crystal; symmetry; system; theory; remark; result
AgAl; Pm; ε_biax = +3% in the (001) plane, all other strains zero; r2SCAN meta-GGA; -; "DOS within ~0.2 eV of EF 0.279 states/eV per atom; ΔE vs. the undeformed cell 19.84 meV per atom; avg. in-plane stress (+ = tension) 5.972 GPa"
WAg; Cmmm; -; r2SCAN meta-GGA; -; "DOS within ~0.2 eV of EF 0.653 states/eV per atom; mean Fermi speed 5.968 10⁵ m/s"
α-Zr; P63/mmc; at 8 GPa; r2SCAN meta-GGA; -; "DOS within ~0.2 eV of EF 0.822 states/eV per atom; mean Fermi speed 3.895 10⁵ m/s"
PbHgTe2; R-3m; at 2 GPa; revTPSS; -; "DOS within ~0.2 eV of EF 0.338 states/eV per atom; mean Fermi speed 6.642 10⁵ m/s"
PtAuNi2Si2; P3m1; -1.5% biaxial strain in the (0001) plane, other dimensions held; DFT-LDA; -; "DOS within ~0.2 eV of EF 0.365 states/eV per atom; ΔE vs. the undeformed cell 8.892 meV per atom; avg. in-plane stress (+ = tension) -7.229 GPa"
cubic perovskite LaNiO3; -; under 3 GPa pressure; rSCAN; doubtful; DOS within ~0.2 eV of EF 0.220 states/eV per atom
Ge2PbSi; P-4m2; cell parameters taken from SnSiGe2; SCAN; doubtful; DOS within ~0.2 eV of EF 0.052 states/eV per atom
NbTiV2Si4; Pmmm; -; optB88-vdW; -; DOS within ~0.2 eV of EF 0.678 states/eV per atom
AsBGaP; P3m1; -2.4% biaxial strain parallel to (0001); r2SCAN meta-GGA; -; "DOS within ~0.2 eV of EF 0.074 states/eV per atom; ΔE vs. the undeformed cell 14.88 meV per atom; avg. in-plane stress (+ = tension) -5.954 GPa"
rock-salt TiN; Fm-3m; +1.5% biaxial strain in the (001) plane; DFT-LDA; -; "DOS within ~0.2 eV of EF 0.420 states/eV per atom; mean Fermi speed 7.053 10⁵ m/s"
GaLaPb; P6_3/mmc; cell parameters taken from LaCuPb; DFT (PBEsol); -; DOS within ~0.2 eV of EF 0.309 states/eV per atom
PdPtSi4; R-3m; shear strain of +4.5% between the [1-100] and [0001] directions; DFT (PBEsol); -; DOS within ~0.2 eV of EF 0.432 states/eV per atom
CSiSn2; R3m; -; optB88-vdW; -; "DOS within ~0.2 eV of EF 0.210 states/eV per atom; mean Fermi speed 3.706 10⁵ m/s"
Al3As3V2; R32; spin-restricted; DFT (PBE); -; DOS within ~0.2 eV of EF 0.976 states/eV per atom
Co2Ge6Ni; P-3m1; under 9 GPa pressure; DFT-LDA; -; DOS within ~0.2 eV of EF 0.262 states/eV per atom
NbO4Ti; Cmmm; -; LAK; -; DOS within ~0.2 eV of EF 0.525 states/eV per atom
Co2W; P-3m1; cell parameters taken from FeCo2; PW91; -; "DOS within ~0.2 eV of EF 1.085 states/eV per atom; mean Fermi speed 3.368 10⁵ m/s"
TiSnTe4; P3m1; at 1.5 GPa; DFT-LDA; -; DOS within ~0.2 eV of EF 0.607 states/eV per atom
BaNiS2; P4/nmm; -1% strain applied along the [001] axis; WC; -; "DOS within ~0.2 eV of EF 0.478 states/eV per atom; ΔE vs. the undeformed cell 0.810 meV per atom; uniaxial tensile stress (negative in compression) -1.288 GPa"
OsFeSb3As; Pm; -1.5% uniaxial strain along [010]; r2SCAN meta-GGA; doubtful; DOS within ~0.2 eV of EF 0.071 states/eV per atom
B2CoFe; Pmn2_1; +2% biaxial strain parallel to (001); DFT (PBE); -; "DOS within ~0.2 eV of EF 0.614 states/eV per atom; spin polarisation of the electronic states near the Fermi level -67.26 %; maximum local spin moment 1.204 μ_B"
InTl5Y2; I4/mmm; -; DFT (PBEsol); doubtful; DOS within ~0.2 eV of EF 0.491 states/eV per atom
D022 Al3Ta; -; -1% strain applied along the [110] axis; DFT (PBEsol); -; "DOS within ~0.2 eV of EF 0.155 states/eV per atom; mean Fermi speed 3.534 10⁵ m/s; ΔE vs. the undeformed cell 1.535 meV per atom; uniaxial tensile stress (negative in compression) -3.221 GPa"
ReNi2Zn; Pmmm; on the lattice of MnNi2Zn; DFT-LDA; -; "DOS within ~0.2 eV of EF 0.965 states/eV per atom; mean Fermi speed 2.807 10⁵ m/s"